Calculated properties

| crystal | case | functional | remark | bond dissociation energy at 0 K [eV] |
|---|---|---|---|---|
| gas-phase dissociation Y(SMe)3 → Y(SMe)2 + SMe | - | r²SCAN-D4//ωB97X-D3(BJ) | not checked against measurements | 3.79 |
| the gas-phase dissociation Ga(OEt) → Ga + OEt | - | CCSD(T)//ωB97X-D3(BJ) | not checked against measurements; a structure keeps a stray imaginary mode | 4.14 |
| vapor-phase CF<sub>3</sub>CH<sub>2</sub>OCF<sub>2</sub>CHF<sub>2</sub> splitting into neutral CHF<sub>2</sub>CF<sub>2</sub>O and CF<sub>3</sub>CH<sub>2</sub> fragments | parent molecule: 1,1,2,2-tetrafluoroethyl 2,2,2-trifluoroethyl ether | r²SCAN-D4//ωB97X-D3(BJ) | not checked against measurements | 3.50 |
| dissociation of CFCl<sub>2</sub>Br into CFClBr and Cl in the gas phase | - | CCSD(T)//ωB97X-D3(BJ) | not checked against measurements | 3.18 |
| the gas-phase dissociation SnMeF2 → SnMeF + F | - | CCSD(T)//ωB97X-D3(BJ) | not checked against measurements | 3.56 |
| gas-phase CoBr homolysis to Co and Br | - | PBE0-D3(BJ)//ωB97X-D3(BJ) | not checked against measurements; the double hybrid and the other functionals disagree | 3.39 |
| the gas-phase dissociation Ni(CO)2(PMe3) → Ni(CO)(PMe3) + CO | - | ωB97M-V//ωB97X-D3(BJ) | not checked against measurements | 1.36 |
| gas-phase dissociation SiH2(NMe3) → SiH(NMe3) + H | - | ωB97M-V//ωB97X-D3(BJ) | not checked against measurements | 3.38 |
| gas-phase dissociation InMeF → InMe + F | - | r²SCAN-D4//ωB97X-D3(BJ) | not checked against measurements | 3.87 |
| vapor-phase CF<sub>3</sub>OCH<sub>3</sub> splitting into neutral CF<sub>3</sub> and OCH<sub>3</sub> fragments | parent molecule: methyl trifluoromethyl ether | r²SCAN-D4//ωB97X-D3(BJ) | not checked against measurements | 4.10 |
| gas-phase dissociation CH2NHMe → CH3NHCH + H | parent molecule: methylaminomethyl radical | CCSD(T)//ωB97X-D3(BJ) | not checked against measurements | 2.96 |
| gas-phase MoH homolysis to Mo and H | - | r²SCAN-D4//ωB97X-D3(BJ) | not checked against measurements | 2.30 |
| gas-phase dissociation Si(NMe2)3(OiPr) → Si(NMe2)2(OiPr) + NMe2 | - | r²SCAN-D4//ωB97X-D3(BJ) | not checked against measurements | 3.88 |
| dissociation of TiCl<sub>2</sub>(NH<sub>2</sub>)<sub>2</sub> into TiCl(NH<sub>2</sub>)<sub>2</sub> and Cl in the gas phase | - | CCSD(T)//ωB97X-D3(BJ) | not checked against measurements; some of this molecule's thresholds have a large triples correction | 4.36 |
| the gas-phase dissociation TaEtCl → TaEt + Cl | - | r²SCAN-D4//ωB97X-D3(BJ) | not checked against measurements; a ground state's spin is unsure | 5.47 |
| the gas-phase dissociation ZnMe(OEt) → Zn(OEt) + CH3 | - | PBE0-D3(BJ)//ωB97X-D3(BJ) | not checked against measurements | 3.12 |
| gas-phase dissociation SiH3CH2SiH2Me → SiH2Me + CH2SiH3 | parent molecule: 1,3-disilabutane | r²SCAN-D4//ωB97X-D3(BJ) | not checked against measurements | 3.48 |
| gas-phase dissociation InMe2(NCO) → InMe2 + NCO | - | ωB97M-V//ωB97X-D3(BJ) | not checked against measurements | 4.18 |
| the gas-phase dissociation BMe2(CH2tBu) → BMe2 + CH2tBu | - | ωB97M-V//ωB97X-D3(BJ) | not checked against measurements | 4.32 |
| gas-phase dissociation WO2Me → W(O)Me + O | - | ωB97M-V//ωB97X-D3(BJ) | not checked against measurements | 7.31 |
| the gas-phase dissociation WH2Cl4 → WHCl4 + H | - | B2GP-PLYP-D3(BJ)//ωB97X-D3(BJ) | not checked against measurements | 1.98 |
| gas-phase dissociation Si(OMe)3(O2CH) → Si(OMe)2(O2CH) + OCH3 | - | PBE0-D3(BJ)//ωB97X-D3(BJ) | not checked against measurements | 4.73 |
| dissociation of SnF<sub>2</sub> into SnF and F in the gas phase | - | r²SCAN-D4//ωB97X-D3(BJ) | not checked against measurements | 5.26 |
| dissociation of SiCl<sub>3</sub>Br into SiCl<sub>2</sub>Br and Cl in the gas phase | - | CCSD(T)//ωB97X-D3(BJ) | not checked against measurements | 4.62 |
| dissociation of IrO<sub>3</sub> into IrO<sub>2</sub> and O in the gas phase | - | B2GP-PLYP-D3(BJ)//ωB97X-D3(BJ) | not checked against measurements; spin-contaminated | 3.61 |
| the gas-phase dissociation ZrMeCl3 → ZrCl3 + CH3 | - | CCSD(T)//ωB97X-D3(BJ) | not checked against measurements | 3.00 |
| the gas-phase dissociation TaCl(OMe) → Ta(OMe) + Cl | - | B2GP-PLYP-D3(BJ)//ωB97X-D3(BJ) | not checked against measurements; a ground state's spin is unsure; spin-contaminated | 5.47 |
| the gas-phase dissociation AsCl2(NHMe) → AsCl(NHMe) + Cl | - | PBE0-D3(BJ)//ωB97X-D3(BJ) | not checked against measurements | 3.33 |
| gas-phase dissociation AlHMe → AlMe + H | - | ωB97M-V//ωB97X-D3(BJ) | not checked against measurements | 1.83 |
| the gas-phase dissociation CuCp(NCMe) → CuCp + MeCN | NCMe: acetonitrile | r²SCAN-D4//ωB97X-D3(BJ) | not checked against measurements | 1.92 |
| the gas-phase dissociation PH2Cl → PHCl + H | - | r²SCAN-D4//ωB97X-D3(BJ) | not checked against measurements | 3.11 |
| dissociation of InCl<sub>2</sub> into InCl and Cl in the gas phase | - | PBE0-D3(BJ)//ωB97X-D3(BJ) | not checked against measurements | 1.92 |